Calculated properties

formula, space group, theory, remark, "T_N (HSE06, fit to magnetic configurations) [K]"
Sr₃Fe₂O₅, #71, "HSE06 fit to orders, Monte Carlo", "classical, and 309 K with the quantum factor", 206